DFT results

NiSeO4 (Cmcm, orthorhombic) / r2SCAN+U / D_calc: 4.77 g/cm3 / decomposition energy (negative if stable): -79 meV atom⁻¹; vs measured: density = 4.808 g/cm³ (NiSO4 type, 298 K, X-ray density, X-ray powder diffraction)
TaHf2ScC4 (R-3m, rhombohedral) / r2SCAN meta-GGA / net magnetization: 0.00 Bohr magnetons per atom
Cu2Si (P6_3/mmc, hexagonal) / r2SCAN meta-GGA / net magnetization: 0.00 Bohr magnetons per atom
KBaInMoO6 (F-43m) / HSE06 hybrid DFT / calculated VBM–CBM gap: 3.64 eV
GeO2(213) slab (I4_1/amd, tetragonal) / GGA-PBEsol / specific surface energy: 1.02 J/m^2
Cd5Cu2Cs4S8 (C2, monoclinic), temperature: 300 / HSE06 hybrid DFT / phonon thermal conductivity in the direction of highest conductivity at room temperature from HSE06 Boltzmann transport calculations: 0.49 W m⁻¹ K⁻¹ / average lattice thermal conductivity without isotope scattering at room temperature from the Boltzmann transport equation using HSE06: 0.41 W m⁻¹ K⁻¹ / Γ_4ph/Γ_total of heat-carrying modes (300 K, BTE, HSE06): 24.5 % / phonon MFP at 50% of cumulative κ_L at room temperature from the HSE06 Boltzmann transport equation: 3.3 nm / phonon thermal conductivity along a at room temperature from the BTE with HSE06 force constants: 0.47 W m⁻¹ K⁻¹ / lattice thermal conductivity along the b axis at room temperature from the Boltzmann transport equation with HSE06: 0.49 W m⁻¹ K⁻¹
Ti3S4 (P6_3/m, hexagonal), spin-orbit: if heavy / r2SCAN meta-GGA / logarithmic moment ω_log of the Eliashberg spectral function at the r2SCAN level, after any spin-orbit correction: 25.6 meV / electron–phonon coupling constant times mean square phonon energy (r2SCAN, including any spin–orbit correction): 188 meV²
RhScO3 (R3c, rhombohedral) / r2SCAN+rVV10 / E_form: -2.41 eV atom⁻¹